DFT results

According to r2SCAN meta-GGA, trigonal PuPtSrO<sub>6</sub> (space group P-31c) has a calculated energy gap of 0.8 eV.